Calculated properties

When a C atom (in C8H19HfN2O2; bonded to 3 H and C; C-C 1.53 Å; one of 2 alike) of the adsorbed product of the step O-Hf(NEtMe)3* + AcOH → O-Hf(NEtMe)2(OAc)* + HNEtMe (earlier: Hf(NEtMe)4 binds at O-H and loses NEtMe as HNEtMe) on (101) face of alpha-cristobalite SiO2 carrying 4.9 hydroxyls per square nanometre as single silanols (coverage 0.61 per nm²) is calculated with r²SCAN on r²SCAN+rVV10 geometries (remark: the product may have lower forms), the Bader charge on C in the ground state is 0.04 e, the Bader charge of C with the core hole (hole charge included) is -1.08 e, the increase in the adsorbate's Bader electron population with the core hole (an overestimate of the charge transfer) is 0.05 and the full span of initial-state C 1s XPS shifts within the set of like atoms (highest − lowest) is 0.07 eV. We ran r²SCAN on r²SCAN+rVV10 geometries on a C atom (in C6H16NSi; bonded to H, N and 2 C; one of 2 alike) of the adsorbed product of the step SiH3* → SiH2* + H* (earlier: SiH3(NiPr2) dissociates at its bond to NiPr2) on clean (0001) face of Al2O3 in the alpha phase (coverage 0.73 per nm²) (remark: the product may have lower forms) and found that its Bader charge on C in the ground state is 0.34 e, its Bader charge of C with the core hole (hole charge included) is -0.76 e, its increase in the adsorbate's Bader electron population with the core hole (an overestimate of the charge transfer) is 0.12 and its full span of initial-state C 1s XPS shifts within the set of like atoms (highest − lowest) is 0.14 eV. When a C atom (bonded to H and 3 F) of intact adsorbed CHF3 on bare cubic TaN(100), distorted (coverage 0.65 per nm²) is calculated with r²SCAN on r²SCAN+rVV10 geometries (remark: the thin slab distorts; the surface is metastable, as it has a lower form), the Bader charge on C in the ground state is 1.80 e, the Bader charge of C with the core hole (hole charge included) is 0.73 e and the increase in the adsorbate's Bader electron population with the core hole (an overestimate of the charge transfer) is 0.70. When a C atom (in C2H5Zn; bonded to 3 H and C) of the adsorbed product of the step S-H* + ZnEt2 → S-ZnEt* + C2H6 on Ge(100)-(2×1):H,SH with one of each on every dimer and all SH along the same edge of the row (coverage 0.78 per nm²) is calculated with r²SCAN on r²SCAN+rVV10 geometries (remark: the product may have lower forms), the Bader charge on C in the ground state is 0.10 e, the Bader charge of C with the core hole (hole charge included) is -1.06 e and the increase in the adsorbate's Bader electron population with the core hole (an overestimate of the charge transfer) is 0.15. We ran r²SCAN on r²SCAN+rVV10 geometries on a C atom (in C10H24N3W; bonded to 3 H and C; 4.8 Å above the adsorbate-free surface's top heavy atom; one of 3 alike) of the adsorbed product of the step O-H* + W(NtBu)2(NMe2)2 → O-W(NtBu)2(NMe2)* + HNMe2 on hydroxylated monoclinic HfO2(-111), with 2.3 terminal OH and 2.3 bridging OH per nm² (coverage 0.76 per nm²) (remark: the product may have lower forms) and found that its Bader charge on C in the ground state is 0.01 e, its Bader charge of C with the core hole (hole charge included) is -1.09 e, its increase in the adsorbate's Bader electron population with the core hole (an overestimate of the charge transfer) is 0.17 and its full span of initial-state C 1s XPS shifts within the set of like atoms (highest − lowest) is 0.08 eV. When a C atom (in C5H7O2; bonded to H and 2 C) of reacted acetylacetone (enol) (split into C5H7O2 (on Zn) and H (on O)) on clean wz-ZnO(10-10) surface (coverage 0.75 per nm²) is calculated with r²SCAN on r²SCAN+rVV10 geometries (remark: other products may be lower), the Bader charge on C in the ground state is -0.09 e, the Bader charge of C with the core hole (hole charge included) is -1.23 e and the increase in the adsorbate's Bader electron population with the core hole (an overestimate of the charge transfer) is 0.18. We ran r²SCAN on r²SCAN+rVV10 geometries on a C atom (in C6H7; bonded to 3 H and C) of reacted Pt(MeCp)Me3 (split into C2H6Pt (on Ni and Si), C6H7 (on Ni and Si) and CH3 (on Si)) on clean (010) face of orthorhombic NiSi (Pnma, shortest axis b) (coverage 0.89 per nm²) (remark: the thin slab distorts; the surface is metastable, as it has a lower form; other products may be lower) and found that its Bader charge on C in the ground state is 0.02 e, its Bader charge of C with the core hole (hole charge included) is -1.14 e and its increase in the adsorbate's Bader electron population with the core hole (an overestimate of the charge transfer) is 0.61. We ran r²SCAN on r²SCAN+rVV10 geometries on a C atom (in C6O5W; bonded to O and W, and to N of the surface) of reacted W(CO)6 (split into C6O5W (on Al and N) and O (on Al)) on pristine AlN(10-10) (coverage 1.08 per nm²) (remark: other products may be lower; less sure, as electrons probably drifted into a level that the hole pulls down) and found that its Bader charge of C with the core hole (hole charge included) is 0.09 e and its increase in the adsorbate's Bader electron population with the core hole (an overestimate of the charge transfer) is 0.85.